First-principles data

crystal & symmetry & system & theory & remark & total magnetic moment per atom [μB per atom] \\
\hline
Fe$_5$Co & P2/m & - & PBEsol & - & 2.2 \\
Mg$_2$NiO$_3$ & P$\bar{3}$m1 & (11$\bar{2}$0) surface, 8.9 Å film & PBEsol+U & - & 0.3 \\
Ta5Mn4Fe & P4/mmm & (110) surface, 8.6 Å film & PBEsol & - & 0.2 \\
ZnRhF6 & R-3 & (10-10) surface, 4.3 Å film & HSE06 & - & 0.1 \\
Al$_3$VO$_6$ & Cm & - & HSE06 & - & 0.2 \\
Cr$_9$CoIr$_2$ & Immm & - & PBEsol & - & 0.1 \\
Ti$_4$IrCu & - & slab model of the (110) surface, about 8 Å thick, with Li for the outermost Cu & HISS & - & 0.4 \\
Rb2MnF5 & P4/mmm & - & B3PW91 & not the ground state & 0.5 \\
Mn$_2$Fe$_3$Pt$_2$Ni$_3$ & P4mm & (110) surface, 7.3 Å film & r2SCAN+rVV10 & not the ground state & 2.1 \\
CrCo2Ge & Fm-3m & (110) surface, 4.0 Å film & HSE06 & - & 1.5 \\
Co$_3$NiCu$_2$ & P$\bar{6}$m2 & (11$\bar{2}$0) surface, 7.4 Å film & vdW-DF2 & - & 0.9 \\
HfCrS$_2$Te$_2$ & P2/m & 2D sheet, 2 layers & PBEsol & - & 0.4 \\
Hf$_3$Sc$_3$Mn$_2$Ru$_4$ & I4/mmm & - & PBEsol & - & 0.3 \\
CaIr$_2$O$_6$ & P$\bar{3}$1m & - & MVS & - & 0.4 \\
CaMnF6 & C2/m & - & HSE06 & - & 0.4 \\
MgCo2O3 & Immm & - & HSE06 & not the ground state & 1.0 \\
GdPt$_2$Ge$_2$ & P4/nmm & (100) surface, 6.4 Å film & HSE06 & - & 1.5 \\
GdScO$_3$ & P2$_1$/m & - & HSE12s & - & 1.4 \\
Na$_2$SrCoO$_4$ & I$\bar{4}$ & - & PBEsol & - & 0.4 \\
ordered Mn$_3$Si$_{0.5}$Ge$_{0.5}$ & P4/mmm & - & PBEsol & doubtful & 0.3 \\
PrCd$_2$ & - & slab model of the (10$\bar{1}$0) surface, about 9 Å thick, with Pb for the outermost Cd & r²SCAN & - & 0.9 \\
MnPtSe$_4$ & P2/m & - & LDA (VWN)+U & - & 0.5 \\
MnMoP2 & P63/mmc & (11-20) surface, 4.8 Å film & PBEsol & - & 0.6 \\
Ti$_3$VTe$_8$ & R$\bar{3}$m & 2D sheet, 1 layer & rVV10 & - & 0.1 \\
BaMnP$_2$S$_8$ & P$\bar{3}$ & (11$\bar{2}$0) surface, 8.7 Å film & LDA & doubtful & 0.3 \\
GdNi4Ge & Cmmm & - & HSE06 & - & 1.0 \\
Sc3MnAl3Si2 & P-62m & (10-10) surface, 22.8 Å film & LDA & not the ground state & 0.2 \\
MoCo$_3$Ni$_4$ & I4/mmm & (100) surface, 8.7 Å film & r²SCAN & - & 1.0 \\
Cr3PtAu4 & Cmmm & - & PBEsol & not the ground state; doubtful: it relaxed to a cell whose proportions differ from the given one's by over 8% & 1.5 \\
Sc$_5$Cu$_4$Al & - & slab model of the (101) surface, about 13 Å thick ({510} on the underlying cubic axes), with Ag for the outermost Cu & GAM & - & 0.0 \\
MnAgIn$_2$Se$_2$S$_2$ & Fmm2 & - & AM05 & - & 0.5 \\
PrAu2In & Fm-3m & - & r²SCAN & - & 0.6 \\